Relaxed structures from a DFT study of these cases:
- a 2-atom W cluster on α-cristobalite SiO2(101) with 4.9 Si-H per nm²
- a single W adatom on α-cristobalite SiO2(101) with 4.9 Si-H per nm²
- a 3-atom W cluster on α-cristobalite SiO2(101) with 4.9 Si-H per nm²
- a 4-atom W cluster on α-cristobalite SiO2(101) with 4.9 Si-H per nm²
- a 5-atom W cluster on α-cristobalite SiO2(101) with 4.9 Si-H per nm²
- a 6-atom W cluster on α-cristobalite SiO2(101) with 4.9 Si-H per nm²

They can include metastable forms and reference structures, such as a clean host or a free molecule. Learned potentials proposed many of the starting structures, and made any amorphous part.

A slab (H16O56Si32W, net moment 6 μB), relaxed in r2SCAN+rVV10 with the first 40 atoms held:
105
Lattice="12.8567 0 0 -2.0524 12.6918 0 0 0 26.7" pbc="T T F"
H 7.08 2.814 2
H 3.353 5.987 2
H -0.375 9.16 2
H 8.755 12.333 2
H 1.73 0.184 2.474
H 10.859 3.357 2.474
H 7.132 6.53 2.474
H 3.405 9.703 2.474
O 5.86 1.102 3.332
O 2.133 4.275 3.332
O 11.262 7.448 3.332
O 7.535 10.621 3.332
Si 6.589 2.542 3.355
Si 2.862 5.715 3.355
Si -0.866 8.888 3.355
Si 8.264 12.061 3.355
Si 2.254 0.294 3.843
O 9.267 0.518 3.774
Si 11.383 3.467 3.843
O 5.539 3.691 3.774
Si 7.656 6.64 3.843
O 1.812 6.864 3.774
Si 3.929 9.813 3.843
O 10.941 10.037 3.774
O 0 2.816 3.898
O 9.129 5.989 3.898
O 5.402 9.162 3.898
O 1.675 12.335 3.898
Si 5.232 0.017 4.345
O 2.383 1.84 4.29
Si 1.505 3.19 4.345
O 11.512 5.013 4.29
Si 10.634 6.363 4.345
O 7.785 8.186 4.29
Si 6.907 9.536 4.345
O 4.058 11.359 4.29
O 7.806 2.578 4.414
O 4.078 5.75 4.414
O 0.351 8.923 4.414
O 9.48 12.096 4.414
Si 9.103 1.719 4.846
Si 5.376 4.891 4.845
Si 1.649 8.065 4.846
Si 10.778 11.238 4.845
O 10.408 2.674 4.867
O 6.679 5.847 4.867
O 2.954 9.019 4.867
O -0.774 12.193 4.866
O 5.266 0.648 5.834
O 1.538 3.822 5.834
O 10.668 6.988 5.837
O 6.939 10.161 5.837
O 8.9 1.125 6.331
O 5.172 4.282 6.324
O 1.442 7.474 6.332
O 10.577 10.646 6.331
Si 4.702 0.378 7.321
O 0.212 2.127 7.319
Si 0.97 3.554 7.319
O 9.34 5.306 7.344
Si 10.107 6.729 7.326
O 5.626 8.472 7.345
Si 6.377 9.904 7.327
O 1.906 11.635 7.326
O 3.656 1.538 7.73
O -0.067 4.722 7.729
O 9.077 7.911 7.72
O 5.338 11.07 7.733
Si 9.511 1.287 7.82
Si 5.777 4.442 7.814
Si 2.052 7.631 7.821
Si -1.664 10.814 7.817
O 10.976 0.613 7.904
O 7.247 3.782 7.907
O 3.519 6.959 7.898
O -0.202 10.137 7.902
O 9.665 2.844 8.234
O 5.925 6.005 8.211
O 2.208 9.184 8.244
O -1.513 12.369 8.231
Si 12.485 1.012 8.341
Si 8.754 4.179 8.35
Si 5.026 7.348 8.345
Si 1.308 10.527 8.346
O 5.904 0.417 8.402
O 2.171 3.578 8.403
O 11.307 6.76 8.407
O 7.584 9.943 8.405
O 8.518 0.534 8.844
Si 3.486 2.727 8.825
O 4.786 3.692 8.839
Si -0.235 5.907 8.829
O 1.064 6.872 8.846
Si 8.903 9.096 8.816
O 10.199 10.063 8.844
Si 5.167 12.26 8.827
H 12.528 1.523 9.719
H 8.786 4.688 9.741
H 5.08 7.826 9.742
H 1.348 11.04 9.723
H 3.304 2.182 10.173
H -0.419 5.358 10.175
H 8.738 8.553 10.2
H 4.984 11.714 10.176
W 7.53 6.767 10.735

A slab (H16O56Si32W, net moment 6 μB), relaxed in r2SCAN+rVV10 with the first 40 atoms held:
105
Lattice="12.8567 0 0 -2.0524 12.6918 0 0 0 26.7" pbc="T T F"
H 7.08 2.814 2
H 3.353 5.987 2
H -0.375 9.16 2
H 8.755 12.333 2
H 1.73 0.184 2.474
H 10.859 3.357 2.474
H 7.132 6.53 2.474
H 3.405 9.703 2.474
O 5.86 1.102 3.332
O 2.133 4.275 3.332
O 11.262 7.448 3.332
O 7.535 10.621 3.332
Si 6.589 2.542 3.355
Si 2.862 5.715 3.355
Si -0.866 8.888 3.355
Si 8.264 12.061 3.355
Si 2.254 0.294 3.843
O 9.267 0.518 3.774
Si 11.383 3.467 3.843
O 5.539 3.691 3.774
Si 7.656 6.64 3.843
O 1.812 6.864 3.774
Si 3.929 9.813 3.843
O 10.941 10.037 3.774
O 0 2.816 3.898
O 9.129 5.989 3.898
O 5.402 9.162 3.898
O 1.675 12.335 3.898
Si 5.232 0.017 4.345
O 2.383 1.84 4.29
Si 1.505 3.19 4.345
O 11.512 5.013 4.29
Si 10.634 6.363 4.345
O 7.785 8.186 4.29
Si 6.907 9.536 4.345
O 4.058 11.359 4.29
O 7.806 2.578 4.414
O 4.078 5.75 4.414
O 0.351 8.923 4.414
O 9.48 12.096 4.414
Si 9.104 1.719 4.846
Si 5.376 4.892 4.845
Si 1.649 8.065 4.846
Si 10.778 11.236 4.844
O 10.409 2.673 4.867
O 6.681 5.847 4.866
O 2.954 9.02 4.866
O -0.775 12.193 4.867
O 5.262 0.644 5.836
O 1.537 3.818 5.835
O 10.669 6.994 5.834
O 6.942 10.167 5.834
O 8.9 1.127 6.332
O 5.175 4.299 6.331
O 1.448 7.474 6.334
O 10.572 10.624 6.321
Si 4.704 0.376 7.326
O 0.231 2.128 7.347
Si 0.981 3.561 7.327
O 9.366 5.287 7.327
Si 10.108 6.723 7.322
O 5.625 8.467 7.322
Si 6.378 9.897 7.32
O 1.892 11.642 7.338
O 3.668 1.547 7.736
O -0.061 4.722 7.737
O 9.062 7.881 7.733
O 5.339 11.062 7.731
Si 9.51 1.284 7.821
Si 5.793 4.463 7.816
Si 2.059 7.634 7.822
Si -1.674 10.782 7.808
O 10.979 0.614 7.898
O 7.257 3.79 7.895
O 3.525 6.961 7.903
O -0.205 10.121 7.898
O 9.665 2.836 8.246
O 5.941 6.017 8.236
O 2.21 9.188 8.246
O -1.525 12.345 8.201
Si 12.49 0.996 8.336
Si 8.765 4.179 8.345
Si 5.034 7.356 8.342
O 5.909 0.409 8.404
O 2.194 3.603 8.397
O 11.312 6.762 8.402
O 7.58 9.925 8.401
Si 1.299 10.524 8.351
O 8.523 0.523 8.844
Si 3.503 2.745 8.818
O 4.804 3.704 8.842
Si -0.231 5.913 8.829
O 1.069 6.876 8.846
Si 8.893 9.072 8.826
O 10.194 10.035 8.839
Si 5.17 12.25 8.828
H 8.801 4.691 9.723
H 5.076 7.866 9.721
H 1.323 11.038 9.731
H 12.544 1.473 9.754
H 3.336 2.209 10.201
H -0.417 5.368 10.178
H 8.71 8.53 10.176
H 4.987 11.705 10.176
W 1.62 0.936 10.909

A slab (H16O56Si32W, net moment 6 μB), relaxed in r2SCAN+rVV10 with the first 40 atoms held:
105
Lattice="12.8567 0 0 -2.0524 12.6918 0 0 0 26.7" pbc="T T F"
H 7.08 2.814 2
H 3.353 5.987 2
H -0.375 9.16 2
H 8.755 12.333 2
H 1.73 0.184 2.474
H 10.859 3.357 2.474
H 7.132 6.53 2.474
H 3.405 9.703 2.474
O 5.86 1.102 3.332
O 2.133 4.275 3.332
O 11.262 7.448 3.332
O 7.535 10.621 3.332
Si 6.589 2.542 3.355
Si 2.862 5.715 3.355
Si -0.866 8.888 3.355
Si 8.264 12.061 3.355
Si 2.254 0.294 3.843
O 9.267 0.518 3.774
Si 11.383 3.467 3.843
O 5.539 3.691 3.774
Si 7.656 6.64 3.843
O 1.812 6.864 3.774
Si 3.929 9.813 3.843
O 10.941 10.037 3.774
O 0 2.816 3.898
O 9.129 5.989 3.898
O 5.402 9.162 3.898
O 1.675 12.335 3.898
Si 5.232 0.017 4.345
O 2.383 1.84 4.29
Si 1.505 3.19 4.345
O 11.512 5.013 4.29
Si 10.634 6.363 4.345
O 7.785 8.186 4.29
Si 6.907 9.536 4.345
O 4.058 11.359 4.29
O 7.806 2.578 4.414
O 4.078 5.75 4.414
O 0.351 8.923 4.414
O 9.48 12.096 4.414
Si 9.104 1.719 4.846
Si 5.376 4.892 4.845
Si 1.649 8.066 4.843
Si 10.778 11.238 4.846
O 10.408 2.673 4.866
O 6.681 5.846 4.866
O 2.954 9.019 4.866
O -0.774 12.192 4.866
O 5.264 0.644 5.836
O 1.538 3.818 5.835
O 10.67 6.989 5.836
O 6.939 10.159 5.837
O 8.901 1.125 6.331
O 5.173 4.299 6.331
O 1.438 7.472 6.328
O 10.577 10.644 6.331
Si 4.705 0.368 7.323
O 0.229 2.108 7.324
Si 0.978 3.539 7.321
O 9.367 5.281 7.327
Si 10.111 6.715 7.323
O 5.632 8.45 7.331
Si 6.38 9.884 7.324
O 1.901 11.628 7.322
O 3.662 1.527 7.74
O -0.059 4.702 7.741
O 9.069 7.875 7.737
O 5.337 11.045 7.736
Si 9.512 1.276 7.82
Si 5.789 4.449 7.817
Si 2.057 7.631 7.811
Si -1.671 10.797 7.821
O 10.979 0.606 7.899
O 7.257 3.783 7.893
O 3.523 6.957 7.879
O -0.204 10.126 7.901
O 9.663 2.829 8.247
O 2.207 9.18 8.245
O -1.52 12.35 8.246
Si 12.486 0.999 8.344
Si 8.764 4.172 8.344
O 5.929 6.001 8.251
Si 5.028 7.343 8.349
Si 1.304 10.522 8.344
O 5.908 0.397 8.401
O 2.187 3.57 8.395
O 11.316 6.747 8.403
O 7.583 9.916 8.403
O 8.522 0.512 8.839
Si 3.498 2.719 8.833
O 4.806 3.675 8.837
Si -0.229 5.896 8.828
O 1.075 6.861 8.838
Si 8.899 9.068 8.828
O 10.197 10.034 8.841
Si 5.171 12.239 8.826
H 12.525 1.515 9.72
H 8.799 4.686 9.721
H 5.053 7.858 9.729
H 1.343 11.035 9.721
H 3.313 2.182 10.185
H -0.4 5.361 10.184
H 8.717 8.526 10.178
H 4.988 11.698 10.177
W 3.133 5.595 10.992

A slab (H16O56Si32W, net moment 6 μB), relaxed in r2SCAN+rVV10 with the first 40 atoms held:
105
Lattice="12.8567 0 0 -2.0524 12.6918 0 0 0 26.7" pbc="T T F"
H 7.08 2.814 2
H 3.353 5.987 2
H -0.375 9.16 2
H 8.755 12.333 2
H 1.73 0.184 2.474
H 10.859 3.357 2.474
H 7.132 6.53 2.474
H 3.405 9.703 2.474
O 5.86 1.102 3.332
O 2.133 4.275 3.332
O 11.262 7.448 3.332
O 7.535 10.621 3.332
Si 6.589 2.542 3.355
Si 2.862 5.715 3.355
Si -0.866 8.888 3.355
Si 8.264 12.061 3.355
Si 2.254 0.294 3.843
O 9.267 0.518 3.774
Si 11.383 3.467 3.843
O 5.539 3.691 3.774
Si 7.656 6.64 3.843
O 1.812 6.864 3.774
Si 3.929 9.813 3.843
O 10.941 10.037 3.774
O 0 2.816 3.898
O 9.129 5.989 3.898
O 5.402 9.162 3.898
O 1.675 12.335 3.898
Si 5.232 0.017 4.345
O 2.383 1.84 4.29
Si 1.505 3.19 4.345
O 11.512 5.013 4.29
Si 10.634 6.363 4.345
O 7.785 8.186 4.29
Si 6.907 9.536 4.345
O 4.058 11.359 4.29
O 7.806 2.578 4.414
O 4.078 5.75 4.414
O 0.351 8.923 4.414
O 9.48 12.096 4.414
Si 9.104 1.719 4.845
Si 5.376 4.891 4.845
Si 1.649 8.065 4.846
Si 10.779 11.238 4.845
O 10.408 2.674 4.867
O 6.68 5.847 4.867
O 2.954 9.019 4.866
O -0.774 12.192 4.866
O 5.265 0.647 5.834
O 1.537 3.821 5.834
O 10.672 6.988 5.835
O 6.938 10.161 5.837
O 8.899 1.123 6.329
O 5.173 4.289 6.327
O 1.442 7.473 6.332
O 10.576 10.647 6.332
Si 4.698 0.38 7.321
O 0.208 2.128 7.321
Si 0.967 3.555 7.32
O 9.335 5.308 7.334
Si 10.103 6.732 7.321
O 5.615 8.474 7.339
Si 6.371 9.902 7.325
O 1.897 11.639 7.325
O 3.655 1.544 7.726
O -0.069 4.724 7.727
O 9.074 7.916 7.707
O 5.337 11.073 7.729
Si 9.507 1.287 7.818
Si 5.773 4.451 7.819
Si 2.047 7.633 7.822
Si -1.67 10.814 7.819
O 10.971 0.614 7.907
O 7.243 3.788 7.913
O 3.512 6.96 7.905
O -0.207 10.138 7.906
O 9.661 2.847 8.226
O 5.919 6.012 8.221
O 2.203 9.188 8.241
O -1.519 12.369 8.234
Si 12.481 1.014 8.343
Si 8.754 4.182 8.342
Si 5.02 7.355 8.348
Si 1.303 10.53 8.346
O 5.9 0.415 8.403
O 2.167 3.579 8.403
O 11.299 6.758 8.407
O 7.574 9.934 8.407
O 8.512 0.538 8.843
Si 3.483 2.729 8.825
O 4.78 3.698 8.84
Si -0.241 5.908 8.828
O 1.055 6.877 8.845
Si 8.897 9.092 8.813
O 10.191 10.062 8.843
Si 5.164 12.26 8.826
H 12.524 1.524 9.721
H 8.798 4.694 9.744
H 5.069 7.845 9.736
H 1.346 11.042 9.724
H 3.303 2.182 10.172
H -0.424 5.358 10.174
H 8.725 8.532 10.186
H 4.984 11.712 10.174
W 7.775 6.554 10.743

A slab (H16O56Si32W, net moment 6 μB), relaxed in r2SCAN+rVV10 with the first 40 atoms held:
105
Lattice="12.8567 0 0 -2.0524 12.6918 0 0 0 26.7" pbc="T T F"
H 7.08 2.814 2
H 3.353 5.987 2
H -0.375 9.16 2
H 8.755 12.333 2
H 1.73 0.184 2.474
H 10.859 3.357 2.474
H 7.132 6.53 2.474
H 3.405 9.703 2.474
O 5.86 1.102 3.332
O 2.133 4.275 3.332
O 11.262 7.448 3.332
O 7.535 10.621 3.332
Si 6.589 2.542 3.355
Si 2.862 5.715 3.355
Si -0.866 8.888 3.355
Si 8.264 12.061 3.355
Si 2.254 0.294 3.843
O 9.267 0.518 3.774
Si 11.383 3.467 3.843
O 5.539 3.691 3.774
Si 7.656 6.64 3.843
O 1.812 6.864 3.774
Si 3.929 9.813 3.843
O 10.941 10.037 3.774
O 0 2.816 3.898
O 9.129 5.989 3.898
O 5.402 9.162 3.898
O 1.675 12.335 3.898
Si 5.232 0.017 4.345
O 2.383 1.84 4.29
Si 1.505 3.19 4.345
O 11.512 5.013 4.29
Si 10.634 6.363 4.345
O 7.785 8.186 4.29
Si 6.907 9.536 4.345
O 4.058 11.359 4.29
O 7.806 2.578 4.414
O 4.078 5.75 4.414
O 0.351 8.923 4.414
O 9.48 12.096 4.414
Si 9.104 1.72 4.845
Si 5.376 4.891 4.843
Si 1.649 8.065 4.845
Si 10.779 11.239 4.844
O 10.407 2.674 4.864
O 6.679 5.847 4.865
O 2.954 9.019 4.864
O -0.774 12.192 4.864
O 5.264 0.646 5.834
O 1.537 3.82 5.833
O 10.669 6.986 5.836
O 6.937 10.159 5.837
O 8.902 1.128 6.331
O 5.171 4.283 6.322
O 1.446 7.476 6.332
O 10.577 10.648 6.33
Si 4.7 0.379 7.32
O 0.21 2.129 7.321
Si 0.969 3.555 7.319
O 9.335 5.31 7.341
Si 10.105 6.731 7.324
O 5.619 8.478 7.35
Si 6.375 9.905 7.327
O 1.902 11.638 7.327
O 3.657 1.541 7.727
O -0.066 4.724 7.726
O 9.08 7.917 7.713
O 5.342 11.076 7.73
Si 9.508 1.292 7.82
Si 5.774 4.444 7.811
Si 2.05 7.634 7.822
Si -1.668 10.816 7.817
O 10.972 0.62 7.907
O 7.244 3.784 7.901
O 3.516 6.965 7.904
O -0.205 10.143 7.902
O 9.66 2.85 8.233
O 5.921 6.007 8.205
O 2.201 9.187 8.245
O -1.52 12.371 8.231
Si 12.482 1.016 8.342
Si 8.749 4.184 8.346
Si 5.025 7.351 8.347
Si 1.304 10.53 8.346
O 5.903 0.417 8.4
O 2.17 3.577 8.401
O 11.305 6.758 8.404
O 7.582 9.942 8.404
O 8.514 0.541 8.843
Si 3.485 2.728 8.823
O 4.782 3.695 8.835
Si -0.237 5.907 8.826
O 1.059 6.875 8.843
Si 8.901 9.096 8.814
O 10.195 10.064 8.842
Si 5.167 12.263 8.826
H 12.528 1.525 9.72
H 8.775 4.697 9.739
H 5.083 7.821 9.746
H 1.344 11.043 9.724
H 3.305 2.183 10.171
H -0.419 5.359 10.173
H 8.739 8.548 10.197
H 4.985 11.716 10.174
W 7.582 6.732 10.712

A slab (H16O56Si32W, net moment 2 μB), relaxed in r2SCAN+rVV10 with the first 40 atoms held:
105
Lattice="12.8567 0 0 -2.0524 12.6918 0 0 0 26.7" pbc="T T F"
H 7.08 2.814 2
H 3.353 5.987 2
H -0.375 9.16 2
H 8.755 12.333 2
H 1.73 0.184 2.474
H 10.859 3.357 2.474
H 7.132 6.53 2.474
H 3.405 9.703 2.474
O 5.86 1.102 3.332
O 2.133 4.275 3.332
O 11.262 7.448 3.332
O 7.535 10.621 3.332
Si 6.589 2.542 3.355
Si 2.862 5.715 3.355
Si -0.866 8.888 3.355
Si 8.264 12.061 3.355
Si 2.254 0.294 3.843
O 9.267 0.518 3.774
Si 11.383 3.467 3.843
O 5.539 3.691 3.774
Si 7.656 6.64 3.843
O 1.812 6.864 3.774
Si 3.929 9.813 3.843
O 10.941 10.037 3.774
O 0 2.816 3.898
O 9.129 5.989 3.898
O 5.402 9.162 3.898
O 1.675 12.335 3.898
Si 5.232 0.017 4.345
O 2.383 1.84 4.29
Si 1.505 3.19 4.345
O 11.512 5.013 4.29
Si 10.634 6.363 4.345
O 7.785 8.186 4.29
Si 6.907 9.536 4.345
O 4.058 11.359 4.29
O 7.806 2.578 4.414
O 4.078 5.75 4.414
O 0.351 8.923 4.414
O 9.48 12.096 4.414
Si 1.647 8.07 4.826
Si 9.095 1.709 4.867
O 10.403 2.666 4.868
Si 5.378 4.895 4.851
O 6.683 5.848 4.865
O 2.958 9.012 4.87
Si 10.794 11.238 4.862
O -0.782 12.216 4.856
O 5.227 0.757 5.765
O 6.96 10.2 5.814
O 1.507 3.788 5.851
O 10.63 6.944 5.856
O 1.389 7.456 6.294
O 8.848 1.108 6.35
O 5.163 4.385 6.369
O 10.771 10.635 6.366
Si 4.646 0.505 7.238
O 5.705 8.396 7.224
O 1.826 11.765 7.216
Si 0.882 3.564 7.324
Si 6.387 9.874 7.277
O 0.042 2.182 7.354
O 9.391 5.231 7.447
Si 10.085 6.695 7.357
O 3.592 1.649 7.655
O -0.088 4.803 7.69
Si 2.035 7.624 7.749
O 9.034 7.862 7.744
O 5.188 10.91 7.654
O 3.504 6.949 7.799
Si 9.344 1.167 7.898
Si 5.713 4.514 7.885
Si -1.575 10.862 7.901
O 10.848 0.573 7.98
O 7.177 3.865 7.982
O 2.298 9.208 8.069
O 5.928 0.599 8.212
Si 4.982 7.399 8.264
O -0.071 10.341 8.254
O -1.6 12.436 8.264
Si 12.348 1.042 8.377
O 9.453 2.713 8.38
O 2.054 3.58 8.442
Si 8.702 4.145 8.447
O 5.855 6.058 8.397
O 11.304 6.815 8.418
O 7.579 9.941 8.357
Si 1.527 10.711 8.445
Si 3.403 2.764 8.819
Si -0.236 5.962 8.818
O 1.063 6.944 8.828
Si 8.905 9.098 8.801
O 10.226 10.032 8.805
Si 4.892 12.148 8.799
O 8.371 0.278 8.854
O 4.676 3.763 8.86
W 3.744 10.12 9.518
H 4.855 8.157 9.579
H 12.392 1.563 9.751
H 8.762 4.658 9.822
H 3.257 2.152 10.142
H -0.379 5.399 10.163
H 8.704 8.594 10.162
H 5.121 10.511 10.501
H 3.169 9.7 11.056

A slab (H16O56Si32W, net moment 6 μB), relaxed in PBEsol with the first 40 atoms held:
105
Lattice="12.8567 0 0 -2.0524 12.6918 0 0 0 26.7" pbc="T T F"
H 7.08 2.814 2
H 3.353 5.987 2
H -0.375 9.16 2
H 8.755 12.333 2
H 1.73 0.184 2.474
H 10.859 3.357 2.474
H 7.132 6.53 2.474
H 3.405 9.703 2.474
O 5.86 1.102 3.332
O 2.133 4.275 3.332
O 11.262 7.448 3.332
O 7.535 10.621 3.332
Si 6.589 2.542 3.355
Si 2.862 5.715 3.355
Si -0.866 8.888 3.355
Si 8.264 12.061 3.355
Si 2.254 0.294 3.843
O 9.267 0.518 3.774
Si 11.383 3.467 3.843
O 5.539 3.691 3.774
Si 7.656 6.64 3.843
O 1.812 6.864 3.774
Si 3.929 9.813 3.843
O 10.941 10.037 3.774
O 0 2.816 3.898
O 9.129 5.989 3.898
O 5.402 9.162 3.898
O 1.675 12.335 3.898
Si 5.232 0.017 4.345
O 2.383 1.84 4.29
Si 1.505 3.19 4.345
O 11.512 5.013 4.29
Si 10.634 6.363 4.345
O 7.785 8.186 4.29
Si 6.907 9.536 4.345
O 4.058 11.359 4.29
O 7.806 2.578 4.414
O 4.078 5.75 4.414
O 0.351 8.923 4.414
O 9.48 12.096 4.414
Si 9.107 1.719 4.859
O 10.415 2.675 4.882
Si 5.378 4.891 4.856
O 6.686 5.847 4.883
Si 1.652 8.065 4.859
O 2.96 9.021 4.881
Si 10.781 11.237 4.859
O -0.768 12.193 4.881
O 5.264 0.636 5.848
O 1.536 3.809 5.848
O 10.682 6.98 5.846
O 6.937 10.15 5.851
O 5.164 4.294 6.347
O 8.898 1.148 6.361
O 1.449 7.483 6.358
O 10.569 10.656 6.357
Si 4.684 0.368 7.337
O 0.19 2.113 7.342
Si 0.956 3.543 7.338
O 9.317 5.297 7.333
Si 10.094 6.722 7.331
Si 6.361 9.897 7.344
O 1.87 11.628 7.341
O 5.587 8.472 7.362
O 3.638 1.542 7.734
O -0.085 4.721 7.735
O 9.06 7.92 7.69
O 5.328 11.081 7.738
Si 5.756 4.449 7.849
Si 9.487 1.309 7.868
O 7.226 3.775 7.949
Si 2.035 7.64 7.865
Si -1.695 10.812 7.862
O 10.948 0.618 7.972
O 3.5 6.955 7.977
O -0.23 10.127 7.96
O 9.648 2.865 8.313
O 5.918 6.013 8.269
O 2.192 9.193 8.309
O -1.538 12.365 8.305
O 5.871 0.406 8.444
Si 12.465 1.022 8.399
O 2.144 3.571 8.444
Si 8.73 4.208 8.391
O 11.275 6.75 8.443
Si 5.014 7.366 8.405
O 7.553 9.925 8.449
Si 1.282 10.538 8.397
Si 8.875 9.06 8.843
O 8.485 0.553 8.89
Si 3.467 2.715 8.854
O 4.761 3.698 8.879
Si -0.257 5.894 8.856
O 1.034 6.878 8.885
O 10.165 10.047 8.888
Si 5.148 12.252 8.859
H 12.526 1.554 9.781
H 8.747 4.788 9.801
H 5.104 7.853 9.808
H 1.332 11.073 9.778
H 3.293 2.155 10.211
H -0.437 5.332 10.212
H 8.709 8.465 10.236
H 4.972 11.688 10.214
W 7.734 6.597 10.515

A slab (H16O56Si32W, net moment 6 μB), relaxed in rev-vdW-DF2 with the first 40 atoms held:
105
Lattice="12.8567 0 0 -2.0524 12.6918 0 0 0 26.7" pbc="T T F"
H 7.08 2.814 2
H 3.353 5.987 2
H -0.375 9.16 2
H 8.755 12.333 2
H 1.73 0.184 2.474
H 10.859 3.357 2.474
H 7.132 6.53 2.474
H 3.405 9.703 2.474
O 5.86 1.102 3.332
O 2.133 4.275 3.332
O 11.262 7.448 3.332
O 7.535 10.621 3.332
Si 6.589 2.542 3.355
Si 2.862 5.715 3.355
Si -0.866 8.888 3.355
Si 8.264 12.061 3.355
Si 2.254 0.294 3.843
O 9.267 0.518 3.774
Si 11.383 3.467 3.843
O 5.539 3.691 3.774
Si 7.656 6.64 3.843
O 1.812 6.864 3.774
Si 3.929 9.813 3.843
O 10.941 10.037 3.774
O 0 2.816 3.898
O 9.129 5.989 3.898
O 5.402 9.162 3.898
O 1.675 12.335 3.898
Si 5.232 0.017 4.345
O 2.383 1.84 4.29
Si 1.505 3.19 4.345
O 11.512 5.013 4.29
Si 10.634 6.363 4.345
O 7.785 8.186 4.29
Si 6.907 9.536 4.345
O 4.058 11.359 4.29
O 7.806 2.578 4.414
O 4.078 5.75 4.414
O 0.351 8.923 4.414
O 9.48 12.096 4.414
Si 9.105 1.716 4.864
O 10.416 2.674 4.891
Si 5.377 4.888 4.863
O 6.688 5.847 4.891
Si 1.65 8.062 4.864
O 2.961 9.019 4.891
Si 10.78 11.235 4.864
O -0.766 12.193 4.891
O 5.266 0.649 5.847
O 1.538 3.823 5.847
O 10.675 6.992 5.847
O 6.938 10.164 5.85
O 8.888 1.116 6.357
O 5.159 4.279 6.352
O 1.431 7.464 6.357
O 10.564 10.637 6.357
Si 4.679 0.371 7.334
O 0.192 2.106 7.323
Si 0.947 3.546 7.333
O 9.318 5.287 7.33
Si 10.083 6.724 7.333
O 5.597 8.453 7.341
Si 6.351 9.894 7.338
O 1.88 11.617 7.327
O 3.618 1.534 7.735
O -0.107 4.715 7.735
O 9.035 7.909 7.712
O 5.3 11.066 7.738
O 10.963 0.575 7.947
Si 9.498 1.27 7.858
O 7.234 3.743 7.944
Si 5.764 4.431 7.854
O 3.505 6.918 7.943
Si 2.039 7.613 7.859
O -0.215 10.096 7.944
Si -1.679 10.793 7.857
O 9.675 2.834 8.284
O 5.937 5.996 8.276
O 2.218 9.172 8.295
O -1.506 12.354 8.287
O 5.866 0.413 8.447
Si 12.478 1.002 8.38
O 2.134 3.577 8.448
Si 8.748 4.173 8.375
O 11.266 6.757 8.449
Si 5.017 7.343 8.384
Si 1.3 10.517 8.383
O 7.541 9.934 8.452
Si 8.868 9.073 8.85
O 8.494 0.524 8.892
Si 3.455 2.711 8.861
O 4.763 3.682 8.886
Si -0.269 5.89 8.863
O 1.037 6.861 8.891
O 10.174 10.045 8.892
Si 5.136 12.242 8.864
H 12.525 1.536 9.758
H 8.775 4.731 9.775
H 5.07 7.855 9.774
H 1.345 11.052 9.76
H 3.275 2.148 10.212
H -0.453 5.325 10.213
H 8.688 8.479 10.223
H 4.955 11.679 10.214
W 7.782 6.533 10.856

A slab (H16O56Si32W2), relaxed in r2SCAN+rVV10 with the first 40 atoms held:
106
Lattice="12.8567 0 0 -2.0524 12.6918 0 0 0 26.7" pbc="T T F"
H 7.08 2.814 2
H 3.353 5.987 2
H -0.375 9.16 2
H 8.755 12.333 2
H 1.73 0.184 2.474
H 10.859 3.357 2.474
H 7.132 6.53 2.474
H 3.405 9.703 2.474
O 5.86 1.102 3.332
O 2.133 4.275 3.332
O 11.262 7.448 3.332
O 7.535 10.621 3.332
Si 6.589 2.542 3.355
Si 2.862 5.715 3.355
Si -0.866 8.888 3.355
Si 8.264 12.061 3.355
Si 2.254 0.294 3.843
O 9.267 0.518 3.774
Si 11.383 3.467 3.843
O 5.539 3.691 3.774
Si 7.656 6.64 3.843
O 1.812 6.864 3.774
Si 3.929 9.813 3.843
O 10.941 10.037 3.774
O 0 2.816 3.898
O 9.129 5.989 3.898
O 5.402 9.162 3.898
O 1.675 12.335 3.898
Si 5.232 0.017 4.345
O 2.383 1.84 4.29
Si 1.505 3.19 4.345
O 11.512 5.013 4.29
Si 10.634 6.363 4.345
O 7.785 8.186 4.29
Si 6.907 9.536 4.345
O 4.058 11.359 4.29
O 7.806 2.578 4.414
O 4.078 5.75 4.414
O 0.351 8.923 4.414
O 9.48 12.096 4.414
Si 9.102 1.724 4.839
Si 5.374 4.891 4.845
Si 1.651 8.066 4.841
Si 10.779 11.237 4.847
O 10.411 2.671 4.87
O 6.681 5.843 4.867
O 2.954 9.021 4.865
O -0.775 12.193 4.865
O 5.279 0.655 5.83
O 1.532 3.804 5.841
O 6.953 10.174 5.83
O 10.67 6.958 5.852
O 8.871 1.151 6.332
O 5.151 4.292 6.325
O 1.463 7.465 6.322
O 10.582 10.628 6.326
Si 4.734 0.353 7.318
O 5.732 8.371 7.269
Si 6.42 9.83 7.313
O 1.924 11.62 7.285
O 0.323 2.101 7.416
Si 1.047 3.546 7.36
O 9.501 5.184 7.393
Si 10.168 6.659 7.358
O 11.004 0.597 7.788
Si 9.505 1.203 7.806
O 3.698 1.5 7.77
O 7.302 3.752 7.754
Si 5.824 4.407 7.789
O 0.019 4.715 7.787
O 3.583 6.954 7.84
Si 2.122 7.636 7.788
O 9.089 7.779 7.792
Si -1.652 10.773 7.812
O 5.328 10.93 7.765
O -0.175 10.121 7.873
O 5.974 5.949 8.249
O 2.265 9.191 8.199
O -1.536 12.325 8.245
Si 5.093 7.305 8.309
Si 1.336 10.514 8.311
O 5.958 0.346 8.377
Si 12.484 0.989 8.363
O 9.603 2.731 8.399
O 2.297 3.613 8.378
Si 8.748 4.141 8.377
O 11.391 6.753 8.417
O 7.635 9.875 8.378
O 8.579 0.36 8.816
Si 3.559 2.71 8.846
O 4.902 3.615 8.846
Si -0.142 5.927 8.844
O 1.153 6.893 8.835
Si 8.933 9.016 8.839
O 10.239 9.97 8.825
Si 5.181 12.146 8.829
H 8.62 4.677 9.733
H 5.123 7.848 9.676
H 1.378 11.026 9.69
H 12.607 1.285 9.879
H 3.341 2.197 10.201
H 8.736 8.521 10.205
H 4.98 11.645 10.192
H -0.181 5.543 10.284
W 11.096 2.457 10.356
W 11.665 4.196 11.418
